First-principles data

Mg2V2O7 (C2/c), Cu substituting for Mg, 1 in 8 | r2SCAN | lattice constant a 7.537 Å | lattice constant b 8.248 Å | lattice constant c 10.12 Å | mean distance from the doped site to its 5 nearest neighbours 2.000 Å | change in volume per atom -0.015 %
K2NaAg3C6N6 (P-31m), neutral N vacancy, 36-atom cell | PBEsol+D3(BJ) | net spin moment of the cell 3 μB
Ga6Al2P3As5 (Pm) | r2SCAN | calculated widest gap near the Fermi level 1.506 eV | calculated gap between filled and empty levels 1.506 eV
Ta2InSe2S2 (Imm2), (100) surface, 8.5 Å film | TM | density of states within about 0.2 eV of the Fermi level 0.348 states/eV per atom
tetragonal CaTaNO2 (I4/mcm), substitutional W impurity at the Ta site, 1/8 substitution | r²SCAN+rVV10 (remark: doubtful: the moment doesn't fit the electron count, so bands are partly filled on this k-mesh) | net spin moment of the cell 0.510 μB | largest spin moment on one atom 0.237 μB
B8 magnesium telluride, substitutional Y impurity at the Mg site, 1/18 substitution | SCAN+rVV10 (remark: doubtful: it includes the strain energy of another functional's geometry) | substitution energy -0.77 eV
tetragonal NaAlSe2 (I-42d) | PBEsol | density 3.340 g/cm³ | mean distance to the nearest neighbour 2.517 Å | lattice constant a 6.642 Å | lattice constant c 9.372 Å | mean distance from Na to its 4 nearest neighbours 2.894 Å
hexagonal Hf3PtCu2Zn3 (P-62m), (10-10) surface plane, 11.8 Å thick film | GAM | work function 3.69 eV
monoclinic Si5CGe4 (Cm) | HSE06 (remark: doubtful: it includes the strain energy of another functional's geometry) | energy of formation 0.21 eV per atom
2H-tantalum disulphide, substitutional Sb impurity at the S site, 1/16 substitution | LDA (remark: doubtful: the cells may differ in a second way, such as a distortion that only some of them made, so their differences needn't come from the stated change) | density of states within about 0.4 eV of the Fermi level 0.631 states/eV per atom
monoclinic La2PtSi2 (C2/m), (010) surface plane, 6.4 Å thick film | HSE03 (remark: doubtful: it includes the strain energy of another functional's geometry) | surface energy 1.36 J/m²
Mg2YIn3 (Cmmm), (100) surface, 4.5 Å film | r2SCAN | surface energy 0.84 J/m²
rhombohedral Sr2PtAl (R3m), (11-20) surface plane, 10.8 Å thick film | r2SCAN | density of states within about 0.2 eV of the Fermi level 0.791 states/eV per atom
monoclinic Cd3Hg2S3Se2 (C2) | HSEsol | calculated band gap 1.00 eV
MoVS4, two-dimensional crystal | LDA | work function 6.17 eV
MgCdZn2Te4 (Pm), neutral Zn vacancy (site 1 of 2), 32-atom cell, from the pure elements | r²SCAN+D4 | defect formation energy 2.83 eV
ZnPS3 (P-1), sheet, 1 layer | HISS | mean electron mass 0.57 electron masses
hexagonal Ba5Al6 (P-6m2), substitutional Ca impurity at the Ba site (16-fold site), 1/15 substitution | AM05 | density of states within about 0.4 eV of the Fermi level 0.690 states/eV per atom
Sr2LaTe3 (P-3m1) | r2SCAN | energy of formation -1.95 eV per atom
hexagonal SnAt2 (P63mc), two-dimensional crystal, 2-layer | LDA | hole mass (harmonic mean over directions) 0.939 m_e
WHfTe2S2 (Cm) | BEEF-vdW | density of states within about 0.4 eV of the Fermi level 0.570 states/eV per atom
Zr2Pt2GaBi (I-42d), Si substituting for Ga, 1 in 4 | HSE06 | substitution energy 0.86 eV
monoclinic Hf2PdSi2 (C2/m) | r2SCAN | shortest distance between two atoms 2.333 Å
Zr6FeSb2 (P31m) | r2SCAN | lattice constant a 7.814 Å | lattice constant c 3.618 Å